r²SCAN+SOC predicts that orthorhombic ordered Rb0.75K0.25Br (Cmmm) has a SOC-induced valence-band spin splitting of 0.00 meV, a valence-band spin-splitting strength αv of 0.00 eV Å, a conduction band spin-splitting energy of 0.00 meV and a SOC-induced spin-splitting parameter α (conduction band) of 0.00 eV Å.

DFT (r2SCAN) predicts that hexagonal W2Fe3P (P63/mmc) has a log-log slope of magnetic moment versus volume of 1.35 and a bulk modulus of 236 GPa.

DFT (r2SCAN) gives hexagonal UTaB4 (P6/mmm) a magnetization M of 0.00 μB/atom.

DFT (r2SCAN) gives cubic CaSnB12 (Fm-3m) a band-gap shift per unit pressure of -15.6 meV/GPa, a theoretical dE_g/d ln V of 2.43 eV, a theoretical slope of the minimum direct gap vs. ln(V/V0) of 2.43 eV and a bulk modulus of 156 GPa.

r²SCAN+rVV10 predicts that triclinic C8H6ClI (P1) has an E_hull of 210 meV atom⁻¹, an atomisation energy per atom of 4.87 eV atom⁻¹, a theoretical density of 2.19 g/cc and a SOC-corrected formation energy of 0.031 eV atom⁻¹.

DFT (r2SCAN) predicts that monoclinic BaLa5In6 (P2/m) has a smallest indium–indium separation d_min of 3.22 Å, a shortest La–In bond length of 3.36 Å and a shortest Ba–In bond length of 3.56 Å.

r²SCAN+rVV10 gives tetragonal Tl5Te2Cl (I4/mcm) a principal component of the electric field gradient at the tellurium site of 4.76 ×10²¹ V/m², a ηQ(Te) of 0.27, a principal component of the electric field gradient at the chlorine site of 1.29 ×10²¹ V/m², a ηQ(Cl) of 0.00, a magnitude of e²qQ/h at the Cl site of 2.56 MHz and a max. NQR freq. (Cl) of 1.28 MHz.

hybrid DFT (HSE06) predicts that SrCaAl2Si2N6 (P1) has a theoretical band-gap energy of 4.63 eV.

DFT (r2SCAN) predicts that trigonal PuCoSbH (P3m1) has a V/N of 17.3 Å^3/atom.

r²SCAN+rVV10 gives monoclinic C5H7Cl3N2O (P21/c) a mean atoms-in-molecules (AIM) charge on C of 0.40 e, a mean atoms-in-molecules (AIM) charge on H of 0.43 e, a mean atoms-in-molecules (AIM) charge on O of -1.23 e, a mean atoms-in-molecules (AIM) charge on N of -1.34 e and a mean atoms-in-molecules (AIM) charge on Cl of -0.38 e.

r²SCAN shifted to the HSE06 gap predicts that monoclinic Tl2PdF8 (C2/m) has a theoretical absorption onset relative to the band gap of 0.23 eV, a direct-transition absorption onset at α = 10 × 10⁴ cm⁻¹ of 2.87 eV, an α_dir(589 nm) of 1.2 per μm and a theoretical maximum power conversion efficiency of a 0.5 μm thick solar cell from direct absorption of 19.7 %.

DFT (r2SCAN) gives hexagonal RbLiBeF4 (P63) a principal component of the electric field gradient at the rubidium site of -2.81 ×10²¹ V/m², a ηQ(Rb) of 0.00, a magnitude of e²qQ/h at the Rb site of 9.08 MHz, a max. NQR freq. (Rb) of 4.54 MHz, a principal component of the electric field gradient at the lithium site of 0.044 ×10²¹ V/m² and a ηQ(Li) of 0.00.

DFT (r2SCAN) gives rhombohedral Na4Cd3PaO8 (R-3m) a mean atoms-in-molecules (AIM) charge on Na of 0.87 e, a mean atoms-in-molecules (AIM) charge on Cd of 1.26 e, a mean atoms-in-molecules (AIM) charge on Pa of 2.84 e and a mean atoms-in-molecules (AIM) charge on O of -1.26 e.

r²SCAN+rVV10 gives K8AuI3Br4 (R-3m) a mean atoms-in-molecules (AIM) charge on K of 0.83 e, a mean atoms-in-molecules (AIM) charge on Au of -0.81 e, a mean atoms-in-molecules (AIM) charge on I of -0.81 e and a mean atoms-in-molecules (AIM) charge on Br of -0.84 e.

DFT (r2SCAN) gives monoclinic PtCuZn4 (C2/m) an elastic tensor component C11 of 185 GPa, an elastic tensor component C12 of 131 GPa, an elastic tensor component C13 of 99.0 GPa, an elastic tensor component C22 of 158 GPa, an elastic tensor component C23 of 130 GPa and an elastic tensor component C33 of 185 GPa.

r²SCAN+U gives monoclinic KSr2PuBr8 (P2/m) a theoretical band-gap energy of 1.99 eV.

DFT (r2SCAN) gives cubic UPuFeRu (F-43m) an enthalpy of formation of -0.15 eV atom⁻¹.

DFT (r2SCAN) gives SrZnSbH (P4/nmm) a magnitude of e²qQ/h at the Zn site of 3.95 MHz, a max. NQR freq. (Zn) of 1.19 MHz, a principal component of the electric field gradient at the antimony site of 0.97 ×10²¹ V/m², a ηQ(Sb) of 0.00, a magnitude of e²qQ/h at the Sb site of 12.7 MHz and a max. NQR freq. (Sb) of 3.81 MHz.

r²SCAN+rVV10 predicts that Fe-57 Moessbauer spectrometry of monoclinic FeGaCl6 (Cm) has a Fe Mössbauer isomer shift with respect to α-iron of 0.31 mm/s, a Fe Mössbauer ΔEQ of 1.77 mm/s, a principal component of the electric field gradient at the iron site of 9.28 ×10²¹ V/m², a ηQ(Fe) of 0.97 and a spin moment projected onto the Fe atomic sphere of 3.75 μB.

r²SCAN+rVV10 gives tetragonal Rb2ReBr2Cl4 (I4/mmm) a shortest Re–Cl bond length of 2.36 Å, a shortest Re–Br bond length of 2.52 Å and a shortest Rb–Cl bond length of 3.56 Å.

DFT (r2SCAN) gives monoclinic HfTi2Se4 (C2/m) a ρλ along the worst axis of 201 ×10⁻¹⁶ Ω m².

r²SCAN+U shifted to the HSE06 gap gives orthorhombic HfWO4 (Cmmm) a refractive index extrapolated to infinite wavelength of 2.29, an electronic contribution to the dielectric constant of 5.23, an optical constant n at 589 nm of 2.30, a Δn (long-wavelength limit) of 0.078, an optical birefringence at 589 nm of 0.097 and a direct-transition absorption onset at α = 1 × 10⁴ cm⁻¹ of 1.43 eV.

DFT (r2SCAN) predicts that tetragonal La2Pd4ZnSn3 (P-4m2) has a reflectance at 450 nm of 33 %, a reflectance at 550 nm of 52 %, a reflectance at 633 nm of 53 % and a reflectance at 650 nm of 54 %.

r²SCAN+rVV10 predicts that rhombohedral Ba2SrAs (R3m) has an elastic tensor component C11 of 26.7 GPa, an elastic tensor component C12 of 9.9 GPa, an elastic tensor component C13 of 5.4 GPa, an elastic tensor component C33 of 23.7 GPa, an elastic tensor component C44 of 2.8 GPa and an elastic tensor component C14 of -0.7 GPa.

DFT (r2SCAN) predicts that Zr10C9 (C2/c) has a G-modulus of 158 GPa, an E-modulus of 377 GPa, a Poisson's ratio of 0.20, a theoretical density of 6.46 g/cc, a bulk modulus of 207 GPa and a universal anisotropy index (5G_V/GR + KV/KR − 6) of 0.01.

DFT (r2SCAN) predicts that rhombohedral Fr2CaZn3F12 (R-3m) has a Ca 3d PDOS at EF (states/eV/Ca atom) of 0.019, a Zn 3d PDOS at EF (states/eV/Zn atom) of 0.51 and a F 2p PDOS at EF (states/eV/F atom) of 0.28.

DFT (r2SCAN) predicts that hexagonal Mg3NiPd2Ga3 (P-62m) has a mean Bader atomic volume of magnesium of 5.7 Å^3, a mean Bader atomic volume of nickel of 16.9 Å^3, a mean Bader atomic volume of palladium of 25.7 Å^3 and a mean Bader atomic volume of gallium of 18.4 Å^3.

hybrid DFT (HSE06) predicts that triclinic CuP10 (P-1) has a theoretical Eg^dir of 1.72 eV and a theoretical energy gap including spin-orbit interaction of 1.67 eV.

r²SCAN+SOC predicts that monoclinic Ca4CeN4 (C2/m) has a SOC-induced valence-band spin splitting of 0.00 meV, a valence-band spin-splitting strength αv of 0.00 eV Å, a conduction band spin-splitting energy of 0.00 meV and a SOC-induced spin-splitting parameter α (conduction band) of 0.00 eV Å.

DFT (r2SCAN) predicts that Zr5Bi3N (P63/mcm) has a Zr 4d PDOS at EF (states/eV/Zr atom) of 1.02, a Bi 6s PDOS at EF (states/eV/Bi atom) of 0.034, a Bi 6p PDOS at EF (states/eV/Bi atom) of 0.13 and a N 2p PDOS at EF (states/eV/N atom) of 0.12.

DFT (r2SCAN) predicts that YPd3Au4 (Immm) has a bare conduction-electron plasma energy Ep of 4.36 eV, a lowest principal unscreened plasma frequency of 3.54 eV, a solar-weighted absorptance of an optically thick sample of 40 %, a VLT (10 nm film) of 24 %, a hyperbolic spectral bandwidth Δ(ħω) of 0.00 eV and a ⟨ε2^inter⟩ (800–2500 nm) of 36.

DFT (r2SCAN) predicts that Nb2NiZn (P4/mmm) has a DOS at EF of 0.90 per eV per atom.